Computed values

Task: estimate the HISS result for vacant O site near the boundary between non-crystalline SiO₂ and non-crystalline InGaZnO₄ (6.4 Å into the amorphous InGaZnO4 from interface 1, total charge +1, reaction: H in the O vacancy → the vacancy + H on a nearby anion) (remark: one path at one site in one model; not checked against measurements).
Answer: forward barrier height 1.32 eV, back-reaction barrier, Eb,rev 1.11 eV and ΔE_rxn 0.21 eV

Task: estimate the HSE06 hybrid DFT result for an O vacancy near the interface of SiO₂ on the (0001) and (000-1) faces of 4H-SiC (0.4 Å into the amorphous SiO2 from interface 2, the C face, (000-1), of 4H-SiC against SiO2, total charge +1, reaction: among the atoms of Si-H-C, a step that breaks C-H and forms C-Si and O-H) (remark: one path at one site in one model; a more direct path may be much lower; not checked against measurements).
Answer: forward barrier height 1.65 eV

Task: estimate the HSE06 hybrid DFT result for an O vacancy near the interface of orthorhombic Hf0.5Zr0.5O2(100) on amorphous SiO2 (0.3 Å into the orthorhombic Hf0.5Zr0.5O2 from interface 1, total charge +1, reaction: H in the O vacancy → the vacancy + H on a nearby anion) (remark: one path at one site in one model; not checked against measurements).
Answer: forward barrier height 1.30 eV, back-reaction barrier, Eb,rev 0.81 eV and ΔE_rxn 0.50 eV

Task: estimate the HSE06 hybrid DFT result for a Si3≡Si• dangling bond near the Al₂O₃/Si(001) interface (0.9 Å into the Si from interface 1, the upper (001) face of Si against Al2O3, total charge 0, reaction: Si-H + H2O → Si-OH + H2) (remark: one path at one site in one model; a route with other bond changes is lower; an end point may not be fully relaxed; more than one step, with one saddle converged; not checked against measurements).
Answer: forward barrier height 0.63 eV